First-principles data

freestanding single-vacancy graphene (one C removed) with one F atom on it
functional: HSE06-D3(BJ) on r²SCAN+rVV10 geometries
remark: r2SCAN+rVV10 missed the one such barrier measured; only between two bound sites, not for getting free; partly strain, at r2SCAN+rVV10's lattice constant
penetration barrier through the sheet from the landing site: 2.74 eV

one Pd atom on suspended single-layer 1H-WSe2 with a pair of neighbouring V_Se in the upper face
functional: RPBE on r²SCAN+rVV10 geometries
remark: not checked against measurements
permeation barrier through the sheet from the upper side, relative to the adsorption site where the atom lands: 4.40 eV
permeation barrier through the sheet from the lower side, relative to the adsorption site where the atom lands: 2.37 eV

single Y atom on freestanding pristine monolayer TaS2 in the 1H phase
functional: r²SCAN+rVV10 on rev-vdW-DF2 geometries
remark: not checked against measurements; noisy, as this method makes the sheet falsely magnetic
penetration barrier through the sheet from the landing site: 4.09 eV

one K atom on free-standing pristine monolayer 1T-PtS2
functional: r²SCAN+rVV10
remark: not checked against measurements; assumes that the spin changes freely
penetration barrier through the sheet from the landing site: 6.47 eV

Na adatom on a free-standing 1T-ZrS2 monolayer containing a single top-layer S vacancy
functional: HSE06+rVV10 on r²SCAN+rVV10 geometries
remark: not checked against measurements; a trap on the path costs more to leave
permeation barrier through the sheet from the upper side, relative to the adsorption site where the atom lands: 2.73 eV
permeation barrier through the sheet from the lower side, relative to the adsorption site where the atom lands: 3.00 eV

Al/1H-MoS2 monolayer with one upper-face S monovacancy (one Al atom, no substrate)
functional: HSE06+rVV10 on r²SCAN+rVV10 geometries
remark: not checked against measurements; assumes that the spin changes freely
permeation barrier through the sheet from the upper side, relative to the adsorption site where the atom lands: 4.04 eV
permeation barrier through the sheet from the lower side, relative to the adsorption site where the atom lands: 3.36 eV

one Fe atom on freestanding graphene with a single C vacancy surrounded by 3 substitutional N atoms in place of its rim atoms
functional: rev-vdW-DF2 on r²SCAN+rVV10 geometries
remark: not checked against measurements; leaving the opening costs more
penetration barrier through the sheet from the landing site: 1.63 eV

single Mo atom on unsupported 1H-phase MoSe2 monolayer with one substitutional O at an upper-face Se site
functional: HSE06+rVV10 on r²SCAN+rVV10 geometries
remark: not checked against measurements; a trap on the path costs more to leave; from below, a trap on the path costs more to leave; assumes that the spin changes freely
permeation barrier through the sheet from the upper side, relative to the adsorption site where the atom lands: 0.98 eV
permeation barrier through the sheet from the lower side, relative to the adsorption site where the atom lands: 0.55 eV